First-principles data

According to r²SCAN+rVV10, NiC8H12S4 [P-1] has an electron DOS mass m_de of 3.0 m_0, an electron effective density of states (Nc) at room temperature of 1.3e+20 per cm³, an energy distance from the lowest conduction band to the next of 1.35 eV, an effective hole mass of 0.78 m_0, a density of states effective mass of holes of 0.97 m_0 and a hole effective density of states (Nv) at room temperature of 2.4e+19 per cm³.
At the r²SCAN+U level, F12Fr2RbV3 [R-3] shows an electron DOS mass m_de of 24 m_0, an electron effective density of states (Nc) at room temperature of 3e+21 per cm³, a separation between the lowest conduction band and the next one of the same spin of 0.00 eV, a spin splitting between the conduction band edges of 1.23 eV, a density of states effective mass of holes of 23 m_0 and a hole effective density of states (Nv) at room temperature of 2.8e+21 per cm³.
According to r2SCAN meta-GGA, F6GaIn3 [Fmmm] has an electron DOS mass m_de of 1.2 m_0, an electron effective density of states (Nc) at room temperature of 3.4e+19 per cm³, an energy distance from the lowest conduction band to the next of 1.81 eV, an effective hole mass of 0.68 m_0, a density of states effective mass of holes of 2.6 m_0 and a hole effective density of states (Nv) at room temperature of 1e+20 per cm³.
According to r2SCAN meta-GGA, Fr2LiGaF6 [P-3m1] has an electron DOS mass m_de of 0.43 m_0, an electron effective density of states (Nc) at room temperature of 7e+18 per cm³, an energy distance from the lowest conduction band to the next of 2.14 eV, an effective hole mass of 19 m_0, a density of states effective mass of holes of 23 m_0 and a hole effective density of states (Nv) at room temperature of 2.7e+21 per cm³.
At the r²SCAN+U level, Ca2CoO6V [P2_1/m] shows an electron DOS mass m_de of 6.8 m_0, an electron effective density of states (Nc) at room temperature of 4.4e+20 per cm³, a separation between the lowest conduction band and the next one of the same spin of 0.00 eV, an effective hole mass of 1.4 m_0, a density of states effective mass of holes of 5.1 m_0 and a hole effective density of states (Nv) at room temperature of 2.9e+20 per cm³.
At the r²SCAN+rVV10 level, Br3LiPu [P2_1/m] shows an electron DOS mass m_de of 11 m_0, an electron effective density of states (Nc) at room temperature of 9.6e+20 per cm³, a separation between the lowest conduction band and the next one of the same spin of 0.00 eV, a spin splitting between the conduction band edges of 0.96 eV, an effective hole mass of 3.3 m_0 and a density of states effective mass of holes of 2.6 m_0.
At the r²SCAN+rVV10 level, CeLa3Rb4Se8 [R-3m] shows an electron DOS mass m_de of 12 m_0, an electron effective density of states (Nc) at room temperature of 9.9e+20 per cm³, a separation between the lowest conduction band and the next one of the same spin of 0.00 eV, a spin splitting between the conduction band edges of 0.05 eV, a density of states effective mass of holes of 16 m_0 and a hole effective density of states (Nv) at room temperature of 1.6e+21 per cm³.
At the r²SCAN+U level, Mn2TiSnO6 [R3] shows an electron DOS mass m_de of 2.4 m_0, an electron effective density of states (Nc) at room temperature of 9.4e+19 per cm³, a separation between the lowest conduction band and the next one of the same spin of 0.37 eV, a spin splitting between the conduction band edges of 0.03 eV, an effective hole mass of 4.0 m_0 and a density of states effective mass of holes of 3.7 m_0.